PBEsol on rescaled r2SCAN geometries gives a free-standing 2.24 nm thick (110) film of W (Im-3m) (10 atomic layers) a density of states at the Fermi level of 0.570 states/(eV atom).